{"formula": "PdNiF4", "sg": "P21/c", "xc": "DFT (r2SCAN)", "mean atomic volume [Å³/atom]": 12.4}